First-principles data

## n = 2 Ruddlesden–Popper Sr3Ti2O7, -0.8% uniaxial strain along [110]
DFT-PBE results
remark: doubtful
directionally averaged hole effective mass (harmonic mean): 1.419 mₑ